{"compound": "La3AgSiS7", "space_group": "P63", "method": "HSE", "theoretical band gap [eV]": 2.79}
{"compound": "SnClF", "space_group": "P21/m", "system": "start: r²SCAN", "method": "GW (G0W0 from r2SCAN)", "theoretical band gap [eV]": 5.06}